DFT results

compound, symmetry, case, functional, result
Cd2GeO6Sn, "R3, #146", at the lattice parameters of Zn2SnGeO6, PBE, ⟨dNN⟩ 1.945 angstrom; mean Cd-site bond distance (CN = 3) 2.143 angstrom
HfTiN2, Cm, -, SevenNet-0 (machine-learned potential), G_Hill 110.5 GPa; VRH-averaged elastic modulus E 293.8 GPa; highest zone-center phonon frequency of the computed cell 573.0 cm^-1; E − E(C2/m ordering) 3.085 meV atom⁻¹; ν (Hill average) 0.329; vL (polycrystal) 6.641 km s⁻¹
Ti2HfMoSi4, Pmm2, -, r2SCAN+rVV10, DOS within ~0.2 eV of EF 0.565 states/eV per atom
SSeTe4Zn6, "P3, #143", -, PBE, effective mass of electrons 0.10 m₀